Calculated properties

Compound, Symmetry, Case, Method, Result
Ba3NiO4, R-3c, "Zn substituting for Ni, 1 in 4", PBEsol, substitution energy -1.25 eV
ordered K₀.₅Na₀.₅MgP, #99, "neutral vacancy on the P sublattice (site 1 of 2), 24-atom cell, from the pure elements", r²SCAN, formation energy 3.85 eV